First-principles data

(0001) face of wurtzite-structure ZnO after hydroxylation, carrying 5.6 OH bridges per nm², surface Zn atom (bonded to 3 O, and to O of the adsorbate; 1.2 Å below the adsorbate-free surface's top heavy atom) beside the adsorbed product of the step O-Sn(NMe2)3* + H2O → O-Sn(NMe2)2(OH)* + HNMe2 (earlier: Sn(NMe2)4 binds at O-H and loses NMe2 as HNMe2), coverage 0.92 × 10¹⁴ cm⁻² / r2SCAN ΔSCF on r2SCAN+rVV10 geometries (remark: its lab check passed, but had no case like this; the slab has an unscreened polarization field; the product may have lower forms) / final-state (screening) contribution to the Zn 2p3/2 binding energy shift from the substrate line 0.25 eV